First-principles data

Within r2SCAN meta-GGA, neutral platinum on the silicon site (Pt_{Si}) in LaPt2ZnSi in P4/nmm, No. 129 (calculated in a cell of 30 atoms) is found to have an avg. 1NN radial relaxation around the defect (+ outward, − inward) of 0.170 angstrom and a maximum change in position of a host atom of 0.664 angstrom. A neutral Rh-on-Mg antisite (site 1 of 2) in Mg2FeRh4Ge in P4/mmm (32-atom cell) was studied in r2SCAN meta-GGA, where its avg. 1NN radial relaxation around the defect (+ outward, − inward) equals 0.003 angstrom and its maximum change in position of a host atom equals 0.043 angstrom. The neutral zinc vacancy (V_{Zn}) in CoNiZnGe in F-43m, No. 216 (calculated in a cell of 32 atoms) was studied in r2SCAN meta-GGA, where its avg. 1NN radial relaxation around the defect (+ outward, − inward) equals -0.010 angstrom and its maximum change in position of a host atom equals 0.058 angstrom. A neutral Se vacancy (site 3 of 5) in Hf2SnSSe5 in P3m1 (36-atom cell) was studied in r²SCAN+D3(BJ), where its avg. 1NN radial relaxation around the defect (+ outward, − inward) equals 0.017 angstrom and its maximum change in position of a host atom equals 0.596 angstrom. The neutral rubidium vacancy (V_{Rb}) (7-fold site) in Rb2ZnP2Se6 in P-1, No. 2 (calculated in a cell of 44 atoms) was studied in DFT (PBEsol) (remark: doubtful: the result may have an error that comes from the set-up or the analysis), where its avg. 1NN radial relaxation around the defect (+ outward, − inward) equals -0.008 angstrom. Neutral titanium on the hafnium site (Ti_{Hf}) in Hf2TiPt9 in P4/mmm, No. 123 (calculated in a cell of 24 atoms) was studied in r2SCAN meta-GGA, where its avg. 1NN radial relaxation around the defect (+ outward, − inward) equals -0.022 angstrom and its maximum change in position of a host atom equals 0.034 angstrom. A neutral Mo vacancy (site 1 of 5) in Ti2VMo5N4 in Pmm2 (24-atom cell) was studied in r2SCAN meta-GGA, where its avg. 1NN radial relaxation around the defect (+ outward, − inward) equals 0.017 angstrom and its maximum change in position of a host atom equals 0.112 angstrom. Within r2SCAN meta-GGA, the neutral aluminum vacancy (V_{Al}) (site 2 of 6) in Ru3CuAl6 in Amm2, No. 38 (calculated in a cell of 30 atoms) is found to have an avg. 1NN radial relaxation around the defect (+ outward, − inward) of -0.039 angstrom and a maximum change in position of a host atom of 0.212 angstrom. The neutral tellurium vacancy (V_{Te}) (site 3 of 7) in Nb3WSeTe7 in Cm, No. 8 (calculated in a cell of 36 atoms) was studied in r²SCAN+rVV10, where its avg. 1NN radial relaxation around the defect (+ outward, − inward) equals 0.310 angstrom and its maximum change in position of a host atom equals 1.673 angstrom. Within r2SCAN meta-GGA, neutral hafnium on the aluminum site (Hf_{Al}) in Hf3PdNiAuAl3 in P3, No. 143 (calculated in a cell of 27 atoms) is found to have an avg. 1NN radial relaxation around the defect (+ outward, − inward) of 0.053 angstrom and a maximum change in position of a host atom of 0.099 angstrom. The neutral zirconium vacancy (V_{Zr}) (next to 2 Ge and 2 Si) in Zr3GeSi in C2/m, No. 12 (calculated in a cell of 30 atoms) was studied in r2SCAN meta-GGA, where its avg. 1NN radial relaxation around the defect (+ outward, − inward) equals 0.042 angstrom and its maximum change in position of a host atom equals 0.125 angstrom. Within r2SCAN meta-GGA, neutral tungsten on the molybdenum site (W_{Mo}) (next to 4 Mo and 4 W) in ordered W0.25Mo0.75 in P4/mmm, No. 123 (calculated in a cell of 32 atoms) is found to have an avg. 1NN radial relaxation around the defect (+ outward, − inward) of 0.003 angstrom and a maximum change in position of a host atom of 0.003 angstrom. Within DFT (PBEsol), a neutral Ge vacancy (next to 1 Ge and 4 Mn) in La2Mn3ZnGe4 in P-4m2 (30-atom cell) is found to have an avg. 1NN radial relaxation around the defect (+ outward, − inward) of -0.084 angstrom and a maximum change in position of a host atom of 0.122 angstrom. Within HSE06 hybrid DFT, a neutral Sr-on-Na antisite (site 1 of 2) in Na2SrSnCl6 in R3 (30-atom cell) is found to have an avg. 1NN radial relaxation around the defect (+ outward, − inward) of 0.022 angstrom and a maximum change in position of a host atom of 1.240 angstrom. The neutral gallium vacancy (V_{Ga}) (site 3 of 5) in InGa5AlP7 in Imm2, No. 44 (calculated in a cell of 28 atoms) was studied in DFT (PBEsol), where its avg. 1NN radial relaxation around the defect (+ outward, − inward) equals -0.180 angstrom and its maximum change in position of a host atom equals 0.299 angstrom. The neutral yttrium vacancy (V_{Y}) in SrYAgSTe2 in Cmcm, No. 63 (calculated in a cell of 36 atoms) was studied in r2SCAN meta-GGA (remark: doubtful: the cell, or its vacuum, may be too small for this result), where its avg. 1NN radial relaxation around the defect (+ outward, − inward) equals 0.055 angstrom and its maximum change in position of a host atom equals 0.315 angstrom. A neutral C vacancy (site 1 of 4) in Ta7VC8 in P-1 (32-atom cell) was studied in r2SCAN meta-GGA, where its avg. 1NN radial relaxation around the defect (+ outward, − inward) equals 0.035 angstrom and its maximum change in position of a host atom equals 0.109 angstrom. The neutral nitrogen vacancy (V_{N}) (site 1 of 3) in B3N2P in C222, No. 21 (calculated in a cell of 72 atoms) was studied in HSE06 hybrid DFT, where its avg. 1NN radial relaxation around the defect (+ outward, − inward) equals 0.132 angstrom and its maximum change in position of a host atom equals 0.241 angstrom. The neutral sulfur vacancy (V_{S}) in ordered ZnS0.25Se0.75 in P-43m, No. 215 (calculated in a cell of 32 atoms) was studied in HSE06 hybrid DFT, where its avg. 1NN radial relaxation around the defect (+ outward, − inward) equals -0.187 angstrom and its maximum change in position of a host atom equals 0.578 angstrom. The neutral selenium vacancy (V_{Se}) (site 2 of 2) in ordered CdS0.5Se0.5 in Pmm2, No. 25 (calculated in a cell of 24 atoms) was studied in DFT (PBEsol), where its avg. 1NN radial relaxation around the defect (+ outward, − inward) equals -0.270 angstrom and its maximum change in position of a host atom equals 0.731 angstrom. The neutral gallium vacancy (V_{Ga}) in InGaAl4As6 in P3m1, No. 156 (calculated in a cell of 48 atoms) was studied in r2SCAN meta-GGA, where its avg. 1NN radial relaxation around the defect (+ outward, − inward) equals -0.046 angstrom and its maximum change in position of a host atom equals 0.074 angstrom. Within HSE06 hybrid DFT, neutral aluminum on the yttrium site (Al_{Y}) in YInAlN3 in P21, No. 4 (calculated in a cell of 36 atoms) is found to have an avg. 1NN radial relaxation around the defect (+ outward, − inward) of -0.277 angstrom and a maximum change in position of a host atom of 0.339 angstrom. Within r2SCAN meta-GGA, a neutral Co vacancy (next to 12 Co) in TiCo7 in Fm-3m (32-atom cell) (remark: doubtful) is found to have an avg. 1NN radial relaxation around the defect (+ outward, − inward) of -0.021 angstrom and a maximum change in position of a host atom of 0.021 angstrom. Within r2SCAN meta-GGA, neutral silicon on the copper site (Si_{Cu}) in ScCu2Si in Cmcm, No. 63 (calculated in a cell of 32 atoms) is found to have an avg. 1NN radial relaxation around the defect (+ outward, − inward) of 0.022 angstrom and a maximum change in position of a host atom of 0.127 angstrom. A neutral Sn-on-Ge antisite (site 5 of 6) in Sn5Ge6Si5 in P1 (32-atom cell) was studied in r2SCAN meta-GGA, where its avg. 1NN radial relaxation around the defect (+ outward, − inward) equals 0.110 angstrom and its maximum change in position of a host atom equals 0.154 angstrom. The neutral hafnium vacancy (V_{Hf}) in Hf2NbAl in P4/mmm, No. 123 (calculated in a cell of 32 atoms) was studied in r2SCAN meta-GGA, where its avg. 1NN radial relaxation around the defect (+ outward, − inward) equals -0.079 angstrom and its maximum change in position of a host atom equals 0.209 angstrom. Within r2SCAN meta-GGA, the neutral niobium vacancy (V_{Nb}) (site 4 of 4) in TaNb2P3 in Cm, No. 8 (calculated in a cell of 48 atoms) is found to have an avg. 1NN radial relaxation around the defect (+ outward, − inward) of -0.028 angstrom and a maximum change in position of a host atom of 0.075 angstrom. Within r2SCAN meta-GGA, the neutral magnesium vacancy (V_{Mg}) in Mg2YAg in Cmcm, No. 63 (calculated in a cell of 32 atoms) is found to have an avg. 1NN radial relaxation around the defect (+ outward, − inward) of -0.017 angstrom and a maximum change in position of a host atom of 0.073 angstrom. Within r2SCAN meta-GGA, a neutral Pt vacancy in PtNi4 in I4/m (30-atom cell) is found to have an avg. 1NN radial relaxation around the defect (+ outward, − inward) of -0.065 angstrom and a maximum change in position of a host atom of 0.076 angstrom. Within r2SCAN meta-GGA, a neutral Sb vacancy in CuSbSe in Pnma (24-atom cell) is found to have an avg. 1NN radial relaxation around the defect (+ outward, − inward) of -0.108 angstrom and a maximum change in position of a host atom of 0.377 angstrom. Neutral copper on the lutetium site (Cu_{Lu}) in LuCuO2 in P63/mmc, No. 194 (calculated in a cell of 32 atoms) was studied in HSE06 hybrid DFT, where its avg. 1NN radial relaxation around the defect (+ outward, − inward) equals -0.100 angstrom and its maximum change in position of a host atom equals 0.114 angstrom. Within r2SCAN meta-GGA, neutral strontium on the aluminum site (Sr_{Al}) (site 1 of 3) in SrZn2Al6 in P4/mmm, No. 123 (calculated in a cell of 36 atoms) is found to have an avg. 1NN radial relaxation around the defect (+ outward, − inward) of 0.170 angstrom and a maximum change in position of a host atom of 0.201 angstrom.